Calculated properties

Task: estimate the r2SCAN+U+rVV10 result for iron(III) bromide (FeBr₃) (space group R3̄c).
Answer: density 4.82 g/cm³ and energy above competing phases 85 meV/atom
As measured, FeBr3 (hexagonal, R-3) has a density of 4.5 g/cm³.

Task: estimate the r2SCAN meta-GGA result for the strontium thulium silicide Sr₃Tm₂Si₅ (space group P2₁/m).
Answer: density 5.04 g/cm³, energy above competing phases 53 meV/atom and states at Fermi level 0.40 per eV per atom

Q: What does r2SCAN+rVV10 give for the chromium manganese arsenide Cr₂MnAs₂ (space group Imm2)?
A: The density is 6.06 g/cm³, the cohesive energy is 3.68 eV/atom and the states at Fermi level is 0.291 per eV per atom.

Q: What does r2SCAN meta-GGA give for TlOsO3 (space group P63/mmc)?
A: The density is 10.52 g/cm³, the energy above competing phases is 82 meV/atom and the cohesive energy is 4.73 eV/atom.